DFT results

At the HISS level, interstitial H near the interface of amorphous SiO2 on amorphous InGaZnO4 (1.9 Å into the amorphous InGaZnO4 from interface 2, bonded to 1 O at charge +1, bonded to 1 O at charge -1) (remark: one site in one model; a metastable level in HSE06; the glass itself may hold the carrier; the H stays a proton, with its electrons on the stack's own atoms; the same calculation in HSE06 missed its lab check) shows a 0/-1 trap level above the valence band edge of amorphous InGaZnO4 of 2.66 eV.